First-principles data

With r²SCAN, we obtain for MgAl2Se4 (I-4) an optical dielectric constant calculated with r2SCAN of 4.99. Calculations on LuZrBi2(10-14) (R-3m) with r²SCAN yield a specific surface energy of 0.51 J/m².